Crystal; Space group; Case; Method; Vacuum work function [eV]
AuSb2; Pa-3; (001) surface, 10.2 Å film; GGA-PBE; 4.3